First-principles data

We ran GW (G0W0@HSE06) on Mg2CdZn3Te6 (P3m1, #156) (under biaxial strain of +1.6% in the (0001) plane) and found that its calculated direct gap E_g,dir is 2.482 eV.
We ran SCAN+rVV10 on LaPdAs (F-43m, #216) and found that its calculated direct gap E_g,dir is 0.919 eV.